Calculated properties

Q: What does r²SCAN give for BaZn$_{2}$O$_{3}$ (#33) (species: CO2)?
A: The energy given off on taking up CO2 is 2.59 eV per molecule and the mass that the first step takes up as CO2 is 13.9 %.